Simulation summary

PET-MAD-S 1.6 (machine-learned potential) gives cubic NbW2 in Fd-3m, cubic a VRH shear modulus G of 111.2 GPa, a modulus of elasticity (Hill average) of 286.9 GPa, an elastic stiffness constant C11 of 344.7 GPa, an elastic stiffness constant C12 of 170.0 GPa, an elastic stiffness constant C44 of 130.6 GPa and a Voigt-Reuss-Hill Poisson ratio ν_VRH of 0.290.
MACE-MPA-0 (machine-learned potential) gives Mn2Fe3Al3 in Pmmm (remark: doubtful: it relaxed to a cell whose proportions differ from the given one's by over 8%) a VRH shear modulus G of 58.21 GPa, a modulus of elasticity (Hill average) of 150.0 GPa, a Voigt-Reuss-Hill Poisson ratio ν_VRH of 0.288, a longitudinal sound speed in the polycrystalline material of 5.718 km s⁻¹, a polycrystalline shear wave velocity of 3.119 km s⁻¹ and a θD from elastic constants of 447.1 K.
MACE-MPA-0 (machine-learned potential) gives InPd4NiSn2 in Amm2 a VRH shear modulus G of 30.84 GPa, a modulus of elasticity (Hill average) of 85.01 GPa, a Voigt-Reuss-Hill Poisson ratio ν_VRH of 0.378, a longitudinal sound speed in the polycrystalline material of 3.917 km s⁻¹, a polycrystalline shear wave velocity of 1.733 km s⁻¹ and a θD from elastic constants of 226.9 K.
MACE-MPA-0 (machine-learned potential) predicts that cubic MnCoZn6 in Fm-3m, cubic has a VRH shear modulus G of 45.74 GPa, a modulus of elasticity (Hill average) of 119.3 GPa, an elastic stiffness constant C11 of 130.3 GPa, an elastic stiffness constant C12 of 86.88 GPa, an elastic stiffness constant C44 of 74.90 GPa and a Voigt-Reuss-Hill Poisson ratio ν_VRH of 0.304.